Relaxed structures from a DFT study of Se on N's site at the threading mixed (a+c) dislocation in GaN (P63mc)

They can include metastable forms and reference structures, such as a clean host or a free molecule. Learned potentials proposed many of the starting structures, and made any amorphous part.

The defect in the dipole's cell (Ga336N335Se, charge +1), relaxed in r2SCAN:
672
Lattice="19.2073 -19.3712 2.4399 18.9034 19.3712 -3.2153 0 0 10.3674" pbc="T T T"
N 16.954 11.995 -1.871
N 21.71 9.216 -1.774
N 20.169 11.986 -1.76
N 23.337 11.996 -1.792
N 15.479 14.844 -1.822
N 18.726 14.77 -1.664
Ga 13.678 10.16 -1.554
N 21.921 14.763 -1.639
Ga 28.058 7.447 -1.495
N 17.447 17.574 -1.451
Ga 26.448 10.169 -1.369
N 20.627 17.535 -1.436
Ga 16.892 10.117 -1.278
Ga 15.339 12.942 -1.324
Ga 24.913 7.428 -1.189
Ga 23.298 10.161 -1.176
Ga 24.936 12.92 -1.184
Ga 26.623 4.707 -1.128
Ga 18.543 7.351 -1.141
Ga 21.753 7.391 -1.082
Ga 20.112 10.134 -1.149
Ga 18.573 12.898 -1.132
Ga 21.774 12.908 -1.091
Ga 17.157 15.698 -1.006
Ga 20.324 4.615 -0.912
Ga 23.496 4.651 -0.937
Ga 20.361 15.671 -0.942
Ga 28.576 2.084 -0.808
Ga 32.188 1.262 -0.712
Ga 25.443 1.907 -0.691
Ga 19.086 18.451 -0.718
Ga 35.338 0.962 -0.646
Ga 19.135 1.824 -0.623
Ga 22.29 1.865 -0.629
N 32.619 4.725 -0.355
Ga 21.056 -0.929 -0.293
Ga 24.214 -0.897 -0.32
Ga 27.354 -0.825 -0.35
N 7.084 4.64 -0.281
Ga 12.849 0.538 -0.126
Ga 34.255 3.792 -0.15
N 10.357 4.574 -0.111
N 8.865 7.393 -0.063
Ga 26.21 -3.647 0.022
Ga 9.882 0.842 0.031
Ga 3.569 0.917 0.048
Ga 6.732 0.912 0.038
N 31.319 -4.394 0.118
N 10.526 10.203 0.097
Ga 29.484 -3.575 0.232
N 12.12 7.321 0.22
Ga 16.797 -3.793 0.319
Ga 5.451 3.694 0.262
Ga 8.657 3.663 0.331
Se 29.698 4.646 0.337
N 13.722 4.404 0.407
N 13.722 10.177 0.418
Ga 7.214 6.466 0.454
N 27.98 7.489 0.452
Ga 11.928 3.572 0.559
Ga 10.43 6.41 0.64
N 15.327 7.283 0.59
N 26.393 10.197 0.575
N 15.374 12.968 0.644
Ga 31.275 -6.301 0.723
N 12.204 -4.763 0.729
N 16.915 10.124 0.687
Ga 15.405 -6.574 0.839
N 26.54 4.665 0.833
N 18.561 7.332 0.822
N 24.897 7.413 0.757
N 20.112 10.136 0.808
N 23.277 10.166 0.774
N 18.571 12.917 0.827
N 24.889 12.952 0.764
N 10.644 -7.429 0.89
N 17.118 4.505 0.926
N 21.755 7.378 0.872
Ga 12.083 9.2 0.865
N 21.748 12.928 0.863
N 33.475 -1.649 0.98
Ga 31.657 3.573 0.951
N 20.343 4.584 1.048
N 23.48 4.628 1.014
Ga 13.673 6.286 1.019
Ga 29.662 6.856 1.005
N 17.133 15.726 0.954
N 20.323 15.704 1.014
Ga 13.859 -9.251 1.081
Ga 28.003 9.314 1.07
Ga 13.698 12.047 1.069
N 7.55 -7.383 1.239
Ga 13.847 -4.052 1.188
Ga 33.118 -3.563 1.22
N 32.095 1.647 1.203
N 28.564 1.897 1.174
Ga 15.276 9.171 1.187
N 19.044 18.492 1.235
Ga 12.279 -6.573 1.339
N 9.223 -4.661 1.268
N 35.322 1.032 1.322
N 19.164 1.782 1.337
N 22.321 1.834 1.329
N 25.473 1.866 1.275
Ga 26.504 6.523 1.329
Ga 24.875 9.252 1.348
Ga 16.934 11.979 1.346
N 30.312 -0.568 1.397
N 16.008 1.638 1.351
Ga 16.948 6.399 1.403
Ga 18.507 9.2 1.402
Ga 23.338 11.995 1.441
Ga 15.455 14.795 1.391
Ga 10.698 -9.227 1.513
N 6.157 -4.605 1.494
Ga 20.181 6.453 1.55
Ga 23.361 6.487 1.526
Ga 21.712 9.229 1.456
Ga 20.156 11.977 1.466
N 11.2 -1.982 1.564
N 24.245 -0.934 1.637
N 27.366 -0.919 1.606
Ga 15.59 3.511 1.58
Ga 27.927 3.624 1.59
Ga 18.705 14.742 1.558
Ga 21.902 14.747 1.59
N 8.056 -1.847 1.682
N 14.763 -1.366 1.703
N 17.906 -1.055 1.723
N 21.084 -0.967 1.664
Ga 35.146 -0.855 1.738
Ga 18.792 3.653 1.744
Ga 25.05 3.726 1.688
Ga 9.163 -6.497 1.783
N 4.894 -1.831 1.756
N 12.832 0.569 1.803
Ga 21.961 3.697 1.774
N 34.135 3.885 1.816
Ga 17.44 17.529 1.775
Ga 20.605 17.511 1.792
Ga 10.829 -3.818 1.85
N 23.036 -3.718 1.946
Ga 32.076 -0.75 1.906
N 19.879 -3.75 2.022
N 26.238 -3.704 1.984
N 3.59 0.942 2.003
N 6.756 0.94 1.992
N 9.896 0.883 1.982
Ga 27.077 0.93 2.004
Ga 30.25 1.326 2.006
N 23.078 -14.725 2.122
Ga 7.764 -3.705 2.133
Ga 17.664 0.831 2.104
Ga 20.794 0.907 2.08
Ga 23.94 0.937 2.052
Ga 33.855 2.033 2.137
N 19.921 -14.72 2.189
N 21.628 -6.489 2.19
N 24.818 -6.474 2.171
N 29.507 -3.576 2.175
Ga 14.652 0.578 2.249
N 5.472 3.718 2.22
N 21.637 -11.98 2.27
N 24.832 -11.972 2.252
N 23.273 -9.23 2.261
N 26.49 -9.205 2.319
N 28.06 -6.412 2.322
N 16.778 -3.875 2.256
Ga 4.628 -3.69 2.251
N 8.688 3.698 2.294
N 16.842 -14.641 2.376
N 18.485 -11.961 2.435
N 20.101 -9.244 2.362
N 18.48 -6.535 2.376
Ga 19.554 -1.885 2.44
Ga 22.711 -1.849 2.386
Ga 25.861 -1.836 2.383
Ga 29.025 -1.709 2.354
Ga 12.878 -1.399 2.407
Ga 9.704 -1.001 2.385
Ga 6.519 -0.929 2.449
N 7.236 6.486 2.413
Ga 19.611 -18.457 2.519
Ga 16.393 -2.03 2.533
Ga 3.347 -0.924 2.485
N 11.962 3.596 2.518
N 16.944 -9.251 2.626
N 10.466 6.429 2.607
Ga 21.491 -15.686 2.723
N 31.344 -6.299 2.701
Ga 21.492 -4.626 2.691
Ga 24.662 -4.605 2.669
Ga 11.563 1.699 2.715
Ga 2.044 1.847 2.73
Ga 8.385 1.818 2.725
Ga 5.212 1.85 2.709
Ga 18.373 -15.679 2.836
N 15.336 -11.939 2.777
Ga 23.237 -7.38 2.845
N 15.351 -6.543 2.776
Ga 27.924 -4.517 2.793
N 31.141 3.8 2.772
N 12.119 9.195 2.838
Ga 20.071 -12.917 2.942
Ga 23.229 -12.909 2.852
Ga 21.701 -10.155 2.939
Ga 24.877 -10.131 2.912
Ga 26.442 -7.338 2.9
Ga 18.392 -4.68 2.86
Ga 7.103 4.612 2.941
N 29.551 6.607 2.897
Ga 28.087 -10.119 3.036
N 13.813 -9.207 3.018
Ga 20.093 -7.408 2.953
N 13.729 -3.772 3.006
Ga 32.698 4.811 2.962
N 13.734 6.296 2.996
N 27.963 9.268 3.01
N 13.719 12.062 3.042
Ga 18.561 -10.155 3.123
Ga 29.679 -7.282 3.138
Ga 10.361 4.53 3.101
Ga 16.953 -12.871 3.187
N 12.242 -11.837 3.214
Ga 16.974 -7.432 3.24
N 33.116 -3.528 3.18
Ga 8.853 7.376 3.154
N 15.307 9.17 3.159
N 12.218 -6.518 3.279
Ga 15.324 -4.705 3.333
N 26.447 6.492 3.27
N 24.85 9.236 3.295
Ga 10.49 10.187 3.31
N 16.954 11.993 3.312
Ga 31.378 -4.446 3.363
N 16.975 6.379 3.369
Ga 12.08 7.295 3.43
N 18.523 9.195 3.364
N 21.708 9.216 3.41
N 20.169 11.984 3.424
N 23.336 11.997 3.391
N 15.478 14.838 3.362
Ga 15.423 -10.14 3.458
N 10.643 -9.197 3.455
N 15.533 3.519 3.52
N 28.076 3.729 3.45
Ga 29.685 4.774 3.508
N 20.176 6.428 3.507
N 23.334 6.449 3.477
N 18.728 14.765 3.519
N 21.921 14.762 3.545
Ga 13.823 -12.853 3.598
N 25.046 3.676 3.634
Ga 13.754 4.415 3.642
Ga 13.678 10.159 3.63
Ga 13.855 -7.415 3.678
N 9.102 -6.458 3.726
N 35.116 -0.816 3.685
N 18.758 3.621 3.703
N 21.931 3.654 3.727
Ga 28.018 7.487 3.705
N 20.631 17.533 3.748
N 17.457 17.564 3.733
N 10.734 -3.735 3.785
N 32.097 -0.568 3.789
Ga 15.293 7.288 3.801
Ga 26.442 10.181 3.822
Ga 12.306 -10.047 3.881
N 30.253 1.29 3.935
Ga 16.892 10.116 3.906
Ga 15.339 12.941 3.859
Ga 12.352 -4.715 3.975
N 20.745 0.858 4.033
N 23.891 0.888 4.006
N 27.056 0.942 3.953
Ga 18.542 7.351 4.043
Ga 24.903 7.432 3.993
Ga 20.112 10.134 4.035
Ga 23.294 10.163 4.007
Ga 24.933 12.924 4
Ga 10.71 -7.399 4.135
N 7.697 -3.656 4.079
N 17.618 0.789 4.053
N 33.835 2.09 4.073
Ga 17.074 4.555 4.139
Ga 26.57 4.735 4.087
Ga 21.75 7.391 4.102
Ga 18.574 12.896 4.051
Ga 21.773 12.908 4.093
N 4.575 -3.65 4.202
Ga 33.488 -1.729 4.218
N 14.615 0.549 4.181
Ga 17.158 15.692 4.175
Ga 20.361 15.67 4.242
N 22.662 -1.898 4.339
N 25.823 -1.869 4.336
N 28.967 -1.781 4.303
N 12.823 -1.325 4.342
N 9.644 -0.949 4.344
Ga 20.319 4.615 4.275
Ga 23.485 4.65 4.256
N 19.504 -1.939 4.395
N 3.295 -0.882 4.439
N 6.461 -0.883 4.405
Ga 28.572 2.039 4.397
N 19.619 -18.421 4.476
Ga 7.57 -7.371 4.48
Ga 9.252 -4.683 4.511
N 16.39 -2.11 4.483
Ga 35.34 0.972 4.548
Ga 32.172 1.288 4.535
Ga 25.436 1.904 4.497
Ga 19.089 18.449 4.465
N 21.444 -4.666 4.643
N 24.639 -4.632 4.628
Ga 15.984 1.712 4.574
Ga 19.134 1.824 4.562
Ga 22.287 1.864 4.557
N 21.497 -15.662 4.676
Ga 6.149 -4.616 4.73
Ga 30.306 -0.542 4.693
N 11.5 1.784 4.673
N 1.996 1.887 4.683
N 5.167 1.89 4.664
N 8.345 1.866 4.681
N 18.343 -15.642 4.787
N 23.236 -12.893 4.806
N 23.219 -7.393 4.799
N 18.316 -4.735 4.805
N 27.92 -4.562 4.763
Ga 11.147 -2.067 4.798
N 20.06 -12.901 4.891
N 21.686 -10.153 4.89
N 24.883 -10.126 4.869
N 20.048 -7.428 4.9
N 26.448 -7.351 4.863
Ga 8.025 -1.88 4.909
Ga 14.734 -1.283 4.941
Ga 17.883 -0.994 4.945
Ga 21.055 -0.929 4.891
Ga 24.212 -0.9 4.865
Ga 27.348 -0.838 4.853
N 7.083 4.64 4.903
N 32.664 4.871 4.871
N 28.112 -10.116 5.001
Ga 4.866 -1.852 4.985
N 16.919 -12.851 5.128
N 18.523 -10.155 5.067
N 29.718 -7.294 5.111
Ga 12.849 0.539 5.058
Ga 34.204 3.791 5.082
N 10.356 4.574 5.072
N 8.864 7.394 5.12
Ga 18.089 -17.502 5.239
N 16.906 -7.456 5.182
Ga 23.01 -3.685 5.174
Ga 26.209 -3.654 5.208
Ga 9.881 0.842 5.215
Ga 3.569 0.919 5.231
Ga 6.732 0.912 5.221
N 15.203 -4.799 5.27
N 31.319 -4.4 5.304
Ga 19.864 -3.709 5.255
N 10.525 10.204 5.281
Ga 19.961 -14.754 5.426
Ga 23.111 -14.753 5.352
N 15.369 -10.13 5.397
Ga 21.627 -6.464 5.423
Ga 24.8 -6.444 5.399
Ga 29.489 -3.582 5.425
Ga 5.449 3.694 5.445
N 12.12 7.322 5.404
N 13.777 -12.779 5.541
Ga 21.667 -11.992 5.504
Ga 24.842 -11.981 5.478
Ga 23.279 -9.22 5.492
Ga 26.476 -9.2 5.542
Ga 28.022 -6.394 5.542
Ga 16.797 -3.792 5.503
Ga 8.656 3.663 5.515
N 29.544 4.832 5.465
Ga 16.865 -14.695 5.628
Ga 20.127 -9.235 5.599
N 13.77 -7.459 5.618
Ga 18.503 -6.501 5.616
N 13.721 4.405 5.59
Ga 7.213 6.466 5.637
N 27.967 7.493 5.635
N 13.722 10.178 5.603
Ga 18.539 -11.979 5.676
Ga 11.928 3.572 5.743
N 12.209 -10.108 5.823
Ga 31.221 4.123 5.794
Ga 10.43 6.41 5.824
N 15.327 7.283 5.774
N 26.403 10.193 5.767
N 15.375 12.965 5.827
Ga 16.999 -9.247 5.867
Ga 31.276 -6.304 5.909
N 12.205 -4.758 5.912
N 24.888 7.423 5.939
N 16.915 10.122 5.871
N 24.891 12.951 5.949
Ga 15.423 -11.935 5.999
Ga 15.406 -6.57 6.023
N 26.556 4.708 6.01
Ga 29.613 6.653 6.045
N 18.562 7.331 6.006
Ga 12.083 9.2 6.049
N 20.113 10.135 5.992
N 23.275 10.17 5.957
N 18.572 12.915 6.011
N 21.748 12.929 6.046
N 10.643 -7.421 6.074
N 17.122 4.505 6.11
N 21.756 7.377 6.056
N 17.134 15.722 6.136
N 33.484 -1.669 6.168
N 20.352 4.583 6.234
N 23.507 4.625 6.206
Ga 13.673 6.286 6.202
N 20.323 15.703 6.198
Ga 13.858 -9.243 6.269
N 28.636 1.994 6.328
Ga 28.017 9.296 6.263
Ga 13.697 12.049 6.253
N 7.546 -7.376 6.423
Ga 13.848 -4.047 6.373
Ga 33.124 -3.551 6.416
Ga 15.276 9.171 6.371
N 19.041 18.489 6.418
Ga 12.309 -11.887 6.498
Ga 12.278 -6.568 6.524
N 9.223 -4.658 6.451
N 35.366 1.016 6.502
N 32.241 1.311 6.478
N 16.009 1.637 6.535
N 19.166 1.781 6.52
N 22.328 1.834 6.513
N 25.488 1.877 6.452
Ga 28.145 3.819 6.526
Ga 26.497 6.55 6.521
Ga 24.874 9.257 6.531
Ga 16.935 11.978 6.529
N 30.293 -0.549 6.606
Ga 16.948 6.399 6.587
Ga 18.508 9.199 6.586
Ga 21.713 9.228 6.64
Ga 23.337 11.996 6.625
Ga 15.457 14.79 6.573
Ga 10.692 -9.219 6.694
N 6.156 -4.602 6.678
N 11.199 -1.98 6.748
Ga 20.183 6.452 6.734
Ga 23.363 6.485 6.71
Ga 20.157 11.977 6.65
Ga 18.706 14.741 6.741
N 21.084 -0.966 6.848
N 24.244 -0.927 6.819
N 27.37 -0.863 6.798
Ga 15.595 3.51 6.766
Ga 21.902 14.747 6.774
N 4.894 -1.831 6.94
N 8.056 -1.846 6.866
N 14.762 -1.367 6.887
N 17.906 -1.056 6.907
Ga 35.15 -0.865 6.914
Ga 18.799 3.652 6.928
Ga 25.111 3.733 6.877
Ga 9.161 -6.493 6.967
Ga 10.829 -3.816 7.034
Ga 32.114 -0.594 7.035
N 12.832 0.57 6.987
Ga 21.98 3.698 6.956
N 34.176 3.848 7.013
Ga 17.435 17.526 6.956
Ga 20.604 17.51 6.974
N 23.037 -3.714 7.13
N 18.043 -17.458 7.19
N 19.88 -3.748 7.205
N 26.243 -3.683 7.168
N 3.595 0.942 7.186
N 6.757 0.94 7.176
N 9.897 0.884 7.166
Ga 23.959 0.946 7.232
Ga 27.141 1.024 7.169
Ga 30.357 1.476 7.174
N 23.075 -14.725 7.305
Ga 7.763 -3.703 7.317
Ga 17.667 0.831 7.287
Ga 20.799 0.908 7.264
Ga 33.861 1.999 7.285
N 19.911 -14.719 7.373
N 24.832 -11.971 7.435
N 23.274 -9.228 7.445
N 21.629 -6.488 7.374
N 24.82 -6.466 7.356
N 16.777 -3.877 7.44
Ga 4.628 -3.688 7.435
N 29.509 -3.573 7.368
Ga 14.653 0.577 7.432
N 5.475 3.719 7.403
N 21.637 -11.98 7.454
N 20.102 -9.243 7.545
N 26.49 -9.203 7.503
N 28.059 -6.408 7.506
Ga 29.04 -1.684 7.524
N 8.689 3.699 7.477
N 16.804 -14.649 7.569
N 18.487 -11.961 7.619
N 18.483 -6.531 7.559
Ga 19.555 -1.883 7.624
Ga 22.714 -1.844 7.569
Ga 25.873 -1.804 7.56
Ga 12.877 -1.396 7.59
Ga 9.704 -1 7.569
Ga 6.52 -0.929 7.633
N 31.127 3.702 7.592
N 7.236 6.487 7.597
Ga 19.61 -18.453 7.703
Ga 16.393 -2.031 7.717
Ga 3.348 -0.923 7.669
N 11.963 3.597 7.702
N 16.953 -9.239 7.809
N 10.466 6.429 7.79
Ga 21.485 -15.685 7.905
N 15.36 -11.902 7.945
N 31.343 -6.297 7.886
Ga 21.494 -4.624 7.874
Ga 24.668 -4.593 7.851
Ga 11.563 1.7 7.899
Ga 2.049 1.846 7.913
Ga 8.386 1.818 7.908
Ga 5.214 1.85 7.893
Ga 18.355 -15.675 8.018
Ga 23.229 -12.909 8.036
Ga 23.239 -7.376 8.029
N 15.349 -6.547 7.961
Ga 18.393 -4.677 8.044
Ga 27.924 -4.509 7.975
N 29.565 6.568 7.981
N 12.119 9.196 8.021
Ga 20.072 -12.917 8.127
Ga 21.702 -10.154 8.123
Ga 24.877 -10.13 8.096
Ga 20.094 -7.407 8.137
Ga 26.443 -7.335 8.084
Ga 7.104 4.613 8.125
Ga 32.698 4.654 8.071
Ga 28.086 -10.118 8.22
N 13.8 -9.22 8.208
N 13.729 -3.773 8.192
N 13.735 6.296 8.18
N 27.977 9.245 8.204
N 13.719 12.065 8.226
Ga 18.562 -10.155 8.306
Ga 29.679 -7.28 8.321
Ga 10.361 4.53 8.285
Ga 8.853 7.376 8.337
N 15.307 9.171 8.342
Ga 16.952 -12.872 8.365
N 12.239 -11.864 8.422
Ga 16.978 -7.425 8.425
N 33.118 -3.535 8.375
Ga 29.749 4.719 8.395
N 12.216 -6.518 8.463
Ga 15.322 -4.709 8.517
Ga 31.365 -4.436 8.535
N 28.092 3.742 8.477
N 26.459 6.489 8.467
N 18.523 9.196 8.548
N 24.852 9.232 8.478
Ga 10.49 10.188 8.493
Ga 15.433 -10.116 8.644
N 10.638 -9.197 8.635
N 16.976 6.38 8.553
Ga 12.08 7.295 8.613
N 15.535 3.519 8.705
N 20.178 6.428 8.691
N 23.339 6.451 8.661
Ga 13.878 -12.745 8.842
N 25.064 3.68 8.823
Ga 13.755 4.415 8.825
Ga 13.848 -7.423 8.861
N 9.103 -6.457 8.91
N 35.107 -0.828 8.867
N 18.761 3.621 8.886
N 21.938 3.655 8.909
N 10.734 -3.735 8.97
N 32.084 -0.577 8.98
Ga 15.293 7.289 8.985
Ga 12.278 -10.07 9.075
N 27.071 0.971 9.128
N 30.26 1.331 9.109
Ga 12.351 -4.717 9.159
N 17.619 0.789 9.237
N 20.747 0.859 9.217
N 23.896 0.892 9.188
N 33.853 2.077 9.237
Ga 10.709 -7.401 9.318
N 7.698 -3.656 9.263
Ga 17.076 4.555 9.323
N 4.576 -3.651 9.386
Ga 33.467 -1.742 9.372
N 14.616 0.548 9.365
N 22.664 -1.896 9.523
N 25.826 -1.858 9.515
N 28.968 -1.77 9.483
N 12.823 -1.325 9.526
N 9.644 -0.949 9.528
N 19.504 -1.939 9.579
N 3.295 -0.883 9.623
N 6.461 -0.883 9.588
N 19.633 -18.424 9.659
Ga 7.573 -7.374 9.664
Ga 9.253 -4.683 9.695
N 16.39 -2.111 9.667
N 21.444 -4.666 9.826
N 24.641 -4.627 9.81
Ga 30.311 -0.526 9.82
Ga 15.985 1.712 9.758
N 5.168 1.89 9.848
N 21.503 -15.663 9.858
Ga 6.15 -4.617 9.914
N 27.918 -4.558 9.945
N 11.5 1.784 9.857
N 1.997 1.886 9.867
N 8.345 1.866 9.865
N 18.361 -15.647 9.966
N 23.236 -12.892 9.99
N 23.22 -7.391 9.983
N 26.448 -7.349 10.047
N 18.315 -4.738 9.989
Ga 11.148 -2.067 9.981
N 20.061 -12.902 10.076
N 21.686 -10.152 10.074
N 24.883 -10.125 10.053
N 20.047 -7.429 10.084
Ga 8.025 -1.88 10.093
Ga 14.734 -1.283 10.125
Ga 17.883 -0.995 10.129
N 28.112 -10.115 10.185
Ga 4.866 -1.853 10.168
N 16.915 -12.858 10.307
N 18.522 -10.158 10.251
N 29.718 -7.292 10.295
Ga 18.102 -17.508 10.422
N 16.904 -7.465 10.368
Ga 19.864 -3.711 10.439
Ga 23.01 -3.684 10.357
Ga 23.114 -14.752 10.535
N 15.204 -4.803 10.454
Ga 19.969 -14.755 10.608
N 15.364 -10.159 10.586
Ga 21.626 -6.464 10.607
Ga 24.801 -6.441 10.582
Ga 21.667 -11.991 10.688
Ga 24.842 -11.98 10.662
Ga 23.279 -9.219 10.675
Ga 26.476 -9.199 10.726
Ga 28.021 -6.391 10.724
Ga 16.886 -14.704 10.803
N 13.774 -12.853 10.771
Ga 20.125 -9.237 10.783
N 13.771 -7.465 10.8
Ga 18.501 -6.506 10.801
Ga 18.535 -11.983 10.858
N 12.214 -10.118 11.011
Ga 16.993 -9.26 11.053
Ga 15.417 -11.968 11.208
Ga 12.29 -11.913 11.643
N 18.046 -17.462 12.378
